tetragonal Ba<sub>4</sub>Sc<sub>2</sub>Hf<sub>2</sub>O<sub>11</sub> in P4/mmm / DFT (r2SCAN) / net magnetic moment 0.00 μB per atom
rhombohedral Fe<sub>2</sub>Sb in R-3m / DFT (r2SCAN) (remark: the magnetic order is undecided) / net magnetic moment 1.79 μB per atom
monoclinic Sb<sub>2</sub>O<sub>3</sub> in P2<sub>1</sub>/m / DFT (r2SCAN) / net magnetic moment 0.00 μB per atom
Pd2Si in I4/mmm / DFT (r2SCAN) / net magnetic moment 0.00 μB per atom
cubic BiSbP<sub>6</sub> in P2<sub>1</sub>3 / DFT (r2SCAN) / net magnetic moment 0.00 μB per atom
tetragonal Hf<sub>3</sub>SeS in I4mm / r2SCAN+rVV10 / net magnetic moment 0.00 μB per atom
Zr2AlN in Pmmn / DFT (r2SCAN) / net magnetic moment 0.00 μB per atom
orthorhombic Ni<sub>2</sub>RuWRe<sub>2</sub>O<sub>11</sub>F in Amm2 / DFT (r2SCAN) (remark: the magnetic order is undecided) / net magnetic moment 0.17 μB per atom
tetragonal CaY<sub>10</sub>HfON<sub>11</sub> in P4/mmm / r2SCAN+rVV10 / net magnetic moment 0.00 μB per atom
monoclinic Ba<sub>3</sub>Nb<sub>32</sub>VO<sub>56</sub> in Pm / DFT (r2SCAN) (remark: the magnetic order is undecided) / net magnetic moment 0.03 μB per atom
monoclinic Sn<sub>2</sub>Nb<sub>2</sub>O<sub>7</sub> in P2<sub>1</sub> / r2SCAN+rVV10 / net magnetic moment 0.00 μB per atom
BaSr2La2YTe6 in P-3m1 / r2SCAN+rVV10 / net magnetic moment 0.00 μB per atom
cubic CeTh<sub>7</sub>O<sub>16</sub> in Fm-3m / DFT (r2SCAN) / net magnetic moment 0.00 μB per atom
monoclinic Ti<sub>2</sub>Nb<sub>11</sub>B<sub>11</sub>O<sub>48</sub> in C2 / r2SCANh / net magnetic moment 0.00 μB per atom
half-Heusler HfIrAs in F-43m / DFT (r2SCAN) / net magnetic moment 0.00 μB per atom
tetragonal PdAu<sub>6</sub>In in I4/mmm / DFT (r2SCAN) / net magnetic moment 0.00 μB per atom